Calculated properties

Crystal  System  Functional  Remark  Solute-to-nearest-Mo distance for the W solute [Å]  Bader charge of the W solute [e]  Voronoi cell volume of the W solute [Å^3]
W at the Σ13 (510)[001] symmetric tilt grain boundary in bcc Mo  most stable site, one solute atom per 0.76 nm²  DFT-r2SCAN  -  2.64  -0.16  16.0
W atom at the Mo/Ta coincidence interface with Mo(110) ∥ bcc Ta(110)  lowest-energy site, 1 solute atom per 0.63 nm², 9:8 coincidence of surface unit cells, 19.5° in-plane rotation, Ta strained by 1.1% and 1.1%  DFT-r2SCAN  an idealized interface, with no sites tried inside the Ta; an atom of the conductor has entered the other material  2.71  -0.17  15.6